Task: estimate the r2SCAN result for Hf2NiZnN (P4/nmm).
Answer: reflectance (450 nm) 48 %, reflectance (550 nm) 59 %, reflectance (633 nm) 59 % and reflectance (650 nm) 59 %

Q: What does r2SCAN give for InRh5Y4 (P4/mmm, No. 123)?
A: The reflectance (450 nm) is 33 %, the reflectance (550 nm) is 45 %, the reflectance (633 nm) is 52 % and the reflectance (650 nm) is 53 %.

Q: What does r2SCAN give for La2PPd3 (Fmmm, No. 69)?
A: The reflectance (450 nm) is 44 %, the reflectance (550 nm) is 44 %, the reflectance (633 nm) is 48 % and the reflectance (650 nm) is 49 %.

Q: What does r2SCAN give for Cu2TiAl (Fm-3m)?
A: The reflectance (450 nm) is 35 %, the reflectance (550 nm) is 37 %, the reflectance (633 nm) is 45 % and the reflectance (650 nm) is 46 %.

Q: What does r2SCAN give for CLa2ScSn (P4/mmm, No. 123)?
A: The reflectance (450 nm) is 41 %, the reflectance (550 nm) is 45 %, the reflectance (633 nm) is 45 % and the reflectance (650 nm) is 44 %.

Q: What does r2SCAN give for CNS2Y4 (P2/m, No. 10)?
A: The reflectance (450 nm) is 24 %, the reflectance (550 nm) is 25 %, the reflectance (633 nm) is 21 % and the reflectance (650 nm) is 20 %.

Q: What does r2SCAN give for InPdPt2 (P21/m, No. 11)?
A: The reflectance (450 nm) is 55 %, the reflectance (550 nm) is 58 %, the reflectance (633 nm) is 62 % and the reflectance (650 nm) is 63 %.

Task: estimate the r2SCAN result for Y2FePdC (P4/mmm).
Answer: reflectance (450 nm) 41 %, reflectance (550 nm) 49 %, reflectance (633 nm) 49 % and reflectance (650 nm) 49 %